compound, symmetry, functional, remark, result
VGaI2Br (010) surface, "Cmcm, no. 63", "band alignment (HSE06, as a correction to r2SCAN+rVV10)", about 0.4 eV less on a face of like energy; the crystal distorts in a learned potential, HSE06 limiting injection barrier from Si 0.54 eV
titanium(IV) iodate (001) surface, "P-1, no. 2", "band alignment (HSE06, as a correction to r2SCAN+rVV10)", -, "HSE06 limiting injection barrier from Si -0.52 eV; VBO relative to Si (HSE06, lowest-energy facet, positive for a VBM below that of Si) 3.13 eV; electron barrier height Φe from Si at the most stable surface calculated with HSE06 -0.52 eV"